## Tl3TeI (C2/m)
r2SCAN+SOC results
remark: doubtful: it includes the strain energy of another functional's geometry
ΔEf: -0.45 eV atom⁻¹

## Mg6CuGa2 (P-62m, no. 189)
HSE06 results
remark: doubtful: it includes the strain energy of another functional's geometry
ΔEf: -0.12 eV atom⁻¹

## In3AlAs2P2 (P3m1)
optB88-vdW results
remark: doubtful: it includes the strain energy of another functional's geometry
ΔEf: -0.28 eV atom⁻¹

## CaPbCdO2I2 (Cm)
PBEsol results
ΔEf: -1.52 eV atom⁻¹

## Sr4Br3ClI4 (P1, no. 1)
HSE06 results
remark: doubtful: it includes the strain energy of another functional's geometry
ΔEf: -2.18 eV atom⁻¹

## mercuric selenide (HgSe) (P42/mnm, no. 136)
r2SCAN+D3(BJ)-ATM results
ΔEf: -0.20 eV atom⁻¹
experiment: HgSe (F-43m): formation enthalpy = -10.35 kcal/mol (298 K)

## CsBrF2 (R-3m, no. 166)
OFR2 results
ΔEf: -1.84 eV atom⁻¹

## Sc2NiSb (Amm2)
LDA results
ΔEf: -0.70 eV atom⁻¹

## Tl4GeSb2Te (I-42m, no. 121)
WC results
remark: doubtful: it includes the strain energy of another functional's geometry
ΔEf: 0.14 eV atom⁻¹

## Au2CaSiS4 (Pmn21, no. 31)
PET-MAD-S 1.6 (machine-learned potential) results
ΔEf: -0.85 eV atom⁻¹

## Mo3Rh5 (Amm2, no. 38)
LDA results
remark: doubtful: it includes the strain energy of another functional's geometry
ΔEf: -0.23 eV atom⁻¹

## LuCuO2 (R-3m, no. 166)
MACE-MPA-0 (machine-learned potential) results
ΔEf: -2.60 eV atom⁻¹

## In3GaB2As6 (P3m1, no. 156)
LDA results
remark: doubtful: it includes the strain energy of another functional's geometry
ΔEf: 0.09 eV atom⁻¹

## CdZn3S3Te (P3m1, no. 156)
r2SCAN results
ΔEf: -0.75 eV atom⁻¹

## Ti2TaRh (P4/mmm)
PBEsol results
ΔEf: -0.44 eV atom⁻¹

## Ga2TeSe (P-6m2)
r2SCAN+D3(BJ) results
ΔEf: -0.52 eV atom⁻¹

## CdHgZn3S5 (Imm2)
PBEsol results
ΔEf: -0.65 eV atom⁻¹

## Li2AlF5 (P4/mmm, no. 123)
r2SCAN results
ΔEf: -3.27 eV atom⁻¹

## PbZn4S4Te (R3m, no. 160)
PBEsol results
ΔEf: -0.57 eV atom⁻¹

## GeSi4C5 (P3m1, no. 156)
RPA@r2SCAN results
ΔEf: -0.21 eV atom⁻¹

## W2VSi2Ge (Cmmm, no. 65)
AM05 results
remark: doubtful: it includes the strain energy of another functional's geometry
ΔEf: 0.03 eV atom⁻¹

## IrCu3 (Pmmm, no. 47)
r2SCAN+SOC results
ΔEf: 0.11 eV atom⁻¹

## Y2ScInO (P4/mmm, no. 123)
PBEsol results
ΔEf: -1.54 eV atom⁻¹

## TaTiSi (Fmmm, no. 69)
PBEsol results
ΔEf: -0.70 eV atom⁻¹

## lead hexafluorozirconate (PbZrF6) (Fm-3m, no. 225)
r2SCAN results
ΔEf: -3.48 eV atom⁻¹

## dizinc stannate (Zn2SnO4) (Cmmm, no. 65)
HSE06 results
ΔEf: -1.55 eV atom⁻¹

## RuCoGaGe (F-43m, no. 216)
AM05 results
ΔEf: -0.28 eV atom⁻¹

## ZrNbAs (P4/nmm, no. 129)
MS-PBEl results
remark: doubtful: it includes the strain energy of another functional's geometry
ΔEf: -0.89 eV atom⁻¹

## AgPt7Ge2 (Cm, no. 8)
r2SCAN results
ΔEf: -0.21 eV atom⁻¹

## HfTiTe6 (Pm, no. 6)
OFR2 results
remark: doubtful: it includes the strain energy of another functional's geometry
ΔEf: -0.60 eV atom⁻¹

## TaNbNi (Fmmm)
LDA results
remark: doubtful: it includes the strain energy of another functional's geometry
ΔEf: -0.20 eV atom⁻¹

## BaIr2Si2 (I4/mmm)
r2SCAN results
ΔEf: -0.90 eV atom⁻¹